Calculations on a surface Ru atom (bonded to 9 Ru, and to C and Ru of the adsorbate; level with the adsorbate-free surface's top heavy atom) beside reacted Ru(EtCp)2 (split into C14H16Ru (on Ru) and 2 × H (on Ru)) on clean (0001) surface of ruthenium (adsorbate coverage of 0.99 per nm²) with r2SCAN on r2SCAN+rVV10 geometries (remark: other products may be lower) yield a Bader charge of Ru (ground state) of 0.07 e and a Bader charge of Ru (with the core hole, counting its charge) of -0.22 e.